First-principles data

r2SCAN+rVV10 predicts that AgFr₂Cl₅ [#107] has a VB1–VB2 splitting of 0.22 eV.
r2SCAN+rVV10 gives C₂₁H₂₁ClSn [#146] a VB1–VB2 splitting of 0.00 eV.
r2SCAN+rVV10 gives NaGaTe2 [I4/mcm] a VB1–VB2 splitting of 0.21 eV.
r²SCAN predicts that Sc₃O₇As [#160] has a VB1–VB2 splitting of 0.00 eV.
r2SCAN+rVV10 predicts that Mg₂Fr₂Po₃ [#12] has a VB1–VB2 splitting of 0.40 eV.
r2SCAN+rVV10 gives KCsS [#62] a VB1–VB2 splitting of 0.00 eV.
r²SCAN predicts that NaPO2F2 [P-1] has a VB1–VB2 splitting of 0.10 eV.
r2SCAN+rVV10 predicts that K6NbAs3O [P213] has a VB1–VB2 splitting of 0.00 eV.
r²SCAN gives Na2CaTeS4 [Imma] a VB1–VB2 splitting of 0.15 eV.
r2SCAN+rVV10 predicts that MgCaK₂Sb₂ [#115] has a VB1–VB2 splitting of 0.00 eV.
r2SCAN+rVV10 gives DyTmH2Cl4 [P-6m2] a VB1–VB2 splitting of 0.25 eV.
r²SCAN predicts that Cu₂KP [#141] has a VB1–VB2 splitting of 0.00 eV.
r²SCAN predicts that ReCuSr₂N₄ [#11] has a VB1–VB2 splitting of 0.34 eV.
r2SCAN+rVV10 predicts that C10H10N2O6 [P21/c] has a VB1–VB2 splitting of 0.32 eV.
r²SCAN predicts that Sr₉H₁₄O₂ [#147] has a VB1–VB2 splitting of 0.39 eV.
r²SCAN predicts that HoSeF [Pnma] has a VB1–VB2 splitting of 0.28 eV.
r²SCAN predicts that In₂Sr₃N₄ [#15] has a VB1–VB2 splitting of 0.13 eV.
r2SCAN+rVV10 gives TlKRb₂Br₄ [#10] a VB1–VB2 splitting of 0.75 eV.
r²SCAN gives K3RuH7 [Fmm2] a VB1–VB2 splitting of 0.00 eV.
r²SCAN predicts that RhZnRbF₆ [#74] has a VB1–VB2 splitting of 0.00 eV.
r²SCAN predicts that Li₂SnO₆H₆ [#14] has a VB1–VB2 splitting of 0.00 eV.
r2SCAN+rVV10 gives HgRb₄As₂ [#166] a VB1–VB2 splitting of 0.14 eV.
r²SCAN predicts that Ti₂NaSbO₆ [#99] has a VB1–VB2 splitting of 2.08 eV.
r²SCAN gives Li₅SbO₅ [#12] a VB1–VB2 splitting of 0.01 eV.